Calculated properties

With r2SCAN+rVV10, we obtain for Si2Cl6 adsorbed on fluorinated α-Al2O3(0001), with 15.3 bridging F per nm² (coverage 0.73 per nm², intact) a total Bader charge summed over the adsorbate atoms, net of nuclear charge of 0.03 e and an adsorbate-induced shift of the vacuum level of 0.00 eV.

Calculations on the gas-phase dissociation BF3(NHMe2)⁺ (in loosely held pieces) → BF2(NHMe2)⁺ + F with ωB97M-V//ωB97X-D3(BJ) (remark: not checked against measurements) yield a fragmentation energy at 0 K of 3.09 eV.

With DFT-r2SCAN, we obtain for a Zn atom (neighbours O at 1.90, 1.91 and 2.04 Å; H at 1.68 Å; nearest metal Zn at 2.92 Å; 1.68 Å from the defect) at an O vacancy holding one H (charge -1; as H on metal; the missing O was bonded to 3 In and 1 Zn; nearest metals Zn at 1.7 Å, In at 2.1 Å, In at 2.4 Å, In at 2.5 Å and In at 3.5 Å) in a-InGaZnO (In:Ga:Zn = 3:1:2) (remark: not checked against measurements; a learned potential made the glass; it may ionize in a larger cell; metals trap two of the electrons, and in HSE06 such forms are almost never as stable as charge +1; without the cell's charged background, about 0.2 eV higher per unit of positive charge; with the core hole its sign may differ) an initial-state Zn 1s binding energy relative to the average for zinc in the defect-free film of 0.56 eV and a ΔE_B(Zn 1s, initial state) with respect to the same site in the defect-free cell of 0.44 eV.

Calculations on zinc- and tantalum-codoped wurtzite AlN, with 8.33% and 4.17% of cation sites occupied, respectively (0 GPa, one Al42Zn4Ta2N48 quasirandom supercell, lowest of the unconstrained ferroelectric switching paths found, 48 formula units) with HSE06 on r2SCAN+rVV10 geometries (remark: not checked against measurements) yield a barrier height for polarization switching of 83.1 meV per formula unit.